We ran r2SCAN+U on tetragonal EuNi2Sb2 (I4/mmm, No. 139) and found that its mean combined spin moment of each Eu atom and the polarization it induces is 7.07 μB.
When triclinic C28H16Cu2FeN12 (P-1, No. 2) is calculated with r2SCAN+rVV10, the m*e (∥ layers) is 31 m₀, the electron DOS mass mde is 10 m₀, the effective density of states for electrons at T = 300 K is 8.2e+20 cm⁻³, the energy separation between the two lowest conduction bands is 0.00 eV, the mh* is 10 m₀ and the hole mass mh along the layers is 6.9 m₀.